First-principles data

Calculations on Re6IrPd (P-6m2) with r²SCAN yield a 5d-projected local density of states at the Fermi level per eV per rhenium atom of 0.49, a 5d-projected local density of states at the Fermi level per eV per iridium atom of 0.38 and a 4d-projected local density of states at the Fermi level per eV per palladium atom of 0.16.